Task: estimate the PBEsol on HSE06 geometries result for a S dopant on a Si site in zincblende SiGe in No. 216 (an ordered alloy, charge +1, spin 1/2, about Td symmetry, nucleus: S with 4 Ge at 2.51 Å, part of the defect, 2.51 Å from the atom with the most spin).
Answer: e²Qq/h of ³³S 0.00 MHz and ∫(ρ↑ − ρ↓) dV over the atom's Voronoi cell 0.063 electrons

Task: estimate the DD-PBE0 on HSE06 geometries result for a S dopant on an O site neighboring an O-site vacancy in alpha-quartz silicon dioxide (charge -1, spin 1/2, about C1 symmetry, nucleus: S with 2 Si at 2.07 to 2.15 Å, part of the defect, 2.15 Å from the atom with the most spin) (remark: a lower, rearranged state exists).
Answer: e²Qq/h of ³³S -21.3 MHz and ∫(ρ↑ − ρ↓) dV over the atom's Voronoi cell 0.027 electrons